Compound	Space group	System	Method	Result
C2NbVW2	Pm	-	r²SCAN	volume 12.4 Å³/atom
BaCu2F2S2Sr	P4mm	+3.6% shear deformation between [110] and [001]	DD-r2SCANH	theoretical band gap 3.49 eV